Calculated properties

r²SCAN run on TiRhPdSn in I-4m2 finished: EFG V_zz (Ti) = 1.76 ×10²¹ V/m², Ti quadrupolar asymmetry parameter η_Q = 0.00, Ti quadrupolar coupling magnitude = 10.5 MHz, highest Ti NQR frequency = 2.25 MHz, EFG V_zz (Rh) = -2.23 ×10²¹ V/m², Rh quadrupolar asymmetry parameter η_Q = 0.00
r²SCAN run on BaAgGa2Al in I-4m2 finished: EFG V_zz (Ga) = -2.73 ×10²¹ V/m², Ga quadrupolar asymmetry parameter η_Q = 0.25, Ga quadrupolar coupling magnitude = 11.3 MHz, highest Ga NQR frequency = 5.69 MHz, EFG V_zz (Al) = -1.16 ×10²¹ V/m², Al quadrupolar asymmetry parameter η_Q = 0.00